MACE-MPA-0 (machine-learned potential) run on SrCaCo4Ga3B (space group C2) (remark: doubtful: the cell and its end members may not have kept one structure) finished: mixing energy relative to SrCaCo4Ga4 and SrCaCo4B4 in the F222 structure = 2.500 meV/atom